Simulation summary

| Compound | Symmetry | System | Method | Result |
|---|---|---|---|---|
| Sr2LiAuIn4 | Amm2 | - | DFT (r2SCAN) | D(E) averaged from about 0.2 eV below to about 0.2 eV above EF 0.391 states/eV per atom |
| ZrTaS2Te2 | P3m1 | - | rev-vdW-DF2 | heat of formation -0.98 eV per atom |
| V2GaB | P63/mmc | in the unit cell of V2GaC | BEEF-vdW | D(E) averaged from about 0.2 eV below to about 0.2 eV above EF 0.347 states/eV per atom |
| Ni4AgPdSn8 | C2/m | biaxial ε∥ = -3%, (001) plane | r2SCAN+rVV10 | V/N 18.6 Å^3/atom |
| Zr2TiPd2Ni2As4 | Pm | +1.5% biaxial strain in the (001) plane | PET-OMat-S+D3(BJ) (machine-learned potential) | total energy per atom referenced to zero strain 5.274 meV per atom; average in-plane normal stress (+ tensile, − compressive) 3.387 GPa |
| Pb3SeTe2 | I4/mmm | external pressure of 3 GPa | PET-OMat-S (machine-learned potential) | V/N 31.6 Å^3/atom |
| Ag3VSe4 | Imm2 | - | DFT (PBEsol) | theoretical density 5.896 g/cm³; mean distance to the closest neighbouring atom 2.447 angstrom; lattice constant a 7.579 angstrom; lattice constant b 8.747 angstrom; c-axis length 11.73 angstrom |
| PbGeP2 | I-42d | - | LAK | photon energy at which the absorption coefficient reaches 10 μm⁻¹ 1.481 eV; reflectance (589 nm) 48.19 %; n at 589 nm 4.774; optical constant k at λ = 589 nm 1.876; n at 193 nm 1.000; optical constant k at λ = 193 nm 2.215 |
| LuF3 | P63/m | on the lattice of NpF3 | PET-OMat-S+D3(BJ) (machine-learned potential) | elastic stiffness c11 71.70 GPa; elastic stiffness c12 13.12 GPa; elastic stiffness c13 24.11 GPa; elastic stiffness c33 10.91 GPa; elastic stiffness c44 1.51 GPa |
| ordered ZnS0.4Se0.2Te0.4 | C2/m | - | DFT (r2SCAN) | theoretical density 5.998 g/cm³; mean distance to the closest neighbouring atom 2.518 angstrom; lattice constant a 12.90 angstrom; lattice constant b 3.822 angstrom; c-axis length 9.491 angstrom; interaxial angle β in the conventional cell 121.0 degrees |
| Pb5S2SeTe2 | C2/m | - | DFT (r2SCAN) | direction-averaged hole mass mh (harmonic mean) 0.163 m_0 |
| C6H18F2N2Pd | C2/m | - | r2SCAN+rVV10 | V/N 7.5 Å^3/atom |